Computed values

Within G₀W₀@r2SCAN (with r2SCAN's spin-orbit coupling added), Zn4TeSe3 [R3m] is found to have a theoretical G0W0+SOC direct band gap of 1.55 eV and a theoretical offset of the smallest direct gap above the band gap in G0W0 with SOC of 0.00 eV.

Tl2Hg3Se4 (thallium mercury selenide) [C2/c] was studied in G₀W₀@r2SCAN (with r2SCAN's spin-orbit coupling added), where its theoretical G0W0+SOC direct band gap equals 2.00 eV and its theoretical offset of the smallest direct gap above the band gap in G0W0 with SOC equals 0.08 eV.

Within G₀W₀@r2SCAN (with r2SCAN's spin-orbit coupling added), RbSbF5 [P1] is found to have a theoretical G0W0+SOC direct band gap of 7.94 eV and a theoretical offset of the smallest direct gap above the band gap in G0W0 with SOC of 0.68 eV.

calcite-type GaBO3 was studied in G₀W₀@r2SCAN (with r2SCAN's spin-orbit coupling added), where its theoretical G0W0+SOC direct band gap equals 7.27 eV and its theoretical offset of the smallest direct gap above the band gap in G0W0 with SOC equals 0.00 eV.

BiIn3S4 [Cc] was studied in G₀W₀@r2SCAN (with r2SCAN's spin-orbit coupling added), where its theoretical G0W0+SOC direct band gap equals 1.21 eV and its theoretical offset of the smallest direct gap above the band gap in G0W0 with SOC equals 0.02 eV.

Within G₀W₀@r2SCAN, kilchoanite (Ca3Si2O7) is found to have a theoretical G0W0+SOC direct band gap of 7.81 eV and a theoretical offset of the smallest direct gap above the band gap in G0W0 with SOC of 0.05 eV.

Within G₀W₀@r2SCAN (with r2SCAN's spin-orbit coupling added), AgZnInTe3 (silver zinc indium telluride) [I-42d] is found to have a theoretical G0W0+SOC direct band gap of 1.13 eV and a theoretical offset of the smallest direct gap above the band gap in G0W0 with SOC of 0.00 eV.